Simulation summary

## MgAl2GeN4 [I-42m]
PBEsol results
average volume per atom: 11 Å³ per atom

## NaLiSn2Cl6 [R3]
HSE06 results
elastic-constant Debye temperature T_D: 134.3 K

## CuCd2GaSe4 [I-4], -2.4% biaxial strain in the (110) plane
SevenNet-l3i5 (machine-learned potential) results
E(ε) − E(0): 7.458 meV atom⁻¹
average in-plane stress (σ_xx + σ_yy)/2 (tensile > 0): -1.910 GPa

## GaAl3N2P2 [Cmm2]
PBEsol results
compression modulus: 122 GPa

## NaHfS2 [R-3m]
PBEsol results
bulk resistivity × MFP, directional mean: 17.72 10⁻¹⁶ Ω m²
(ρλ)_ab: 12.32 10⁻¹⁶ Ω m²
bulk resistivity × MFP, c direction: 143.8 10⁻¹⁶ Ω m²
Poisson's ratio from the Hill-averaged bulk and shear moduli: 0.244
speed of sound (longitudinal, polycrystalline): 4.565 km s⁻¹
v_t (polycrystal): 2.657 km s⁻¹

## W2S3Se [Imm2]
PBEsol results
calculated bandgap: 0.0 eV

## HfZr4Au [P4/mmm]
PET-OMAD-S (machine-learned potential) results
second-order elastic constant C44: 51.57 GPa
Poisson's ratio from the Hill-averaged bulk and shear moduli: 0.394
speed of sound (longitudinal, polycrystalline): 3.623 km s⁻¹
v_t (polycrystal): 1.514 km s⁻¹
elastic-constant Debye temperature T_D: 184.3 K

## WC-type niobium nitride [P-6m2]
mBEEF results
electronic density of states near the Fermi level (within about 0.2 eV): 0.100 states/eV per atom